Computed values

We ran DFT-r2SCAN on polar orthorhombic (Pca21) HfO2 ((111) film at +1% biaxial strain, single domain, axis 1 the long one and 3 along the polarization as counted from fluorite) (remark: not checked against measurements) and found that its piezoelectric charge constant d33,f of a clamped film, perpendicular to the film plane is -1.68 pm/V.
We ran DFT (LDA) on vacancy-compensated La-doped Pca2₁ Hf0.5Zr0.5O2, La on 6.25% of cation sites and vacancies on 1.56% of O sites ((001) film at -2% biaxial strain, one quasi-random Hf15Zr15La2O63 cell, single domain, axis 1 the long one and 3 along the polarization as counted from fluorite) (remark: not checked against measurements; functionals disagree widely) and found that its piezoelectric charge constant d33,f of a clamped film, perpendicular to the film plane is -3.27 pm/V.
We ran DFT-PBEsol on wurtzite AlN co-doped with Mg (8.33% of cation sites) and Hf (8.33% of cation sites) ((0001) film at +3% biaxial strain, one quasi-random Al40Mg4Hf4N48 cell, single domain) (remark: the same calculation in r2SCAN+rVV10 missed its lab check) and found that its piezoelectric charge constant d33,f of a clamped film, perpendicular to the film plane is 15.75 pm/V.
We ran DFT-r2SCAN on Al0.67Sc0.33N (wurtzite), Y content 8.33% of cation sites ((0001) film at +2% biaxial strain, one quasi-random Al28Sc16Y4N48 cell, single domain) (remark: the same calculation in r2SCAN+rVV10 missed its lab check) and found that its piezoelectric charge constant d33,f of a clamped film, perpendicular to the film plane is 20.27 pm/V.
We ran DFT (LDA) on vacancy-compensated Zn-doped Pca2₁ ZrO2, Zn on 3.12% of cation sites and vacancies on 1.56% of O sites ((001) film at 0% biaxial strain, one quasi-random Zr31ZnO63 cell, single domain, axis 1 the long one and 3 along the polarization as counted from fluorite) (remark: not checked against measurements) and found that its piezoelectric charge constant d33,f of a clamped film, perpendicular to the film plane is -4.53 pm/V.
When vacancy-compensated Ba-doped Pca2₁ HfO2, Ba on 3.12% of cation sites and vacancies on 1.56% of O sites ((111) film at -3% biaxial strain, one quasi-random Hf31BaO63 cell, single domain, axis 1 the long one and 3 along the polarization as counted from fluorite) is calculated with DFT (LDA) (remark: not checked against measurements), the piezoelectric charge constant d33,f of a clamped film, perpendicular to the film plane is -3.51 pm/V.
We ran DFT-r2SCAN on polar orthorhombic (Pca21) HfO2 with Mg on 3.12% of the cation sites and compensating vacancies on 1.56% of the O sites ((001) film at +1% biaxial strain, one quasi-random Hf31MgO63 cell, single domain, axis 1 the long one and 3 along the polarization as counted from fluorite) (remark: not checked against measurements) and found that its piezoelectric charge constant d33,f of a clamped film, perpendicular to the film plane is -3.97 pm/V.
We ran DFT-PBEsol on vacancy-compensated La-doped Pca2₁ ZrO2, La on 6.25% of cation sites and vacancies on 1.56% of O sites ((001) film at -1% biaxial strain, one quasi-random Zr30La2O63 cell, single domain, axis 1 the long one and 3 along the polarization as counted from fluorite) (remark: not checked against measurements) and found that its piezoelectric charge constant d33,f of a clamped film, perpendicular to the film plane is -3.80 pm/V.
We ran r2SCAN+rVV10 on wurtzite AlN co-doped with Mg (16.7% of cation sites) and Ti (16.7% of cation sites) ((0001) film at +1% biaxial strain, one quasi-random Al32Mg8Ti8N48 cell, single domain) (remark: this method missed its lab check) and found that its piezoelectric charge constant d33,f of a clamped film, perpendicular to the film plane is 9.84 pm/V.
We ran DFT-PBEsol on wurtzite AlN with La on 8.33% of the cation sites ((0001) film at -2% biaxial strain, one quasi-random Al44La4N48 cell, single domain) (remark: the same calculation in r2SCAN+rVV10 missed its lab check) and found that its piezoelectric charge constant d33,f of a clamped film, perpendicular to the film plane is 3.56 pm/V.
We ran DFT-PBEsol on polar orthorhombic (Pca21) HfO2 with Lu on 6.25% of the cation sites and compensating vacancies on 1.56% of the O sites ((001) film at 0% biaxial strain, one quasi-random Hf30Lu2O63 cell, single domain, axis 1 the long one and 3 along the polarization as counted from fluorite) (remark: not checked against measurements) and found that its piezoelectric charge constant d33,f of a clamped film, perpendicular to the film plane is -3.17 pm/V.
When wurtzite AlN co-doped with Zn (16.7% of cation sites) and Hf (16.7% of cation sites) ((0001) film at 0% biaxial strain, one quasi-random Al32Zn8Hf8N48 cell, single domain) is calculated with DFT (LDA) (remark: the same calculation in r2SCAN+rVV10 missed its lab check), the piezoelectric charge constant d33,f of a clamped film, perpendicular to the film plane is 9.08 pm/V.